pristine (-111) facet of m-HfO2, surface O atom (bonded to Hf, and to Cl of the adsorbate; 1.2 Å above the adsorbate-free surface's top heavy atom) beside reacted ClF3 (split into ClF (on O) and 2 × F (on Hf)), coverage 0.76 per nm²
functional: r²SCAN+rVV10
remark: other products may be lower
oxygen–hafnium bond length: 2.29 Å
substrate–adsorbate bond distance d(O–Cl): 1.51 Å

low-cristobalite SiO2 (101) facet terminated by single silanols at 4.9/nm², O atom (in Cl2HfO; bonded to Hf; accepting an H bond from O) of the adsorbed product of the step O-HfCl3* + O → O-HfOCl2* + Cl (earlier: HfCl4 binds at O-H and loses Cl as HCl), coverage 0.61 per nm²
functional: r²SCAN+rVV10
remark: the product may have lower forms
oxygen–hafnium bond length: 1.97 Å
H-to-acceptor distance in the hydrogen bond received from oxygen: 1.72 Å
z coordinate relative to the highest non-hydrogen atom of the slab without adsorbate: 1.3 Å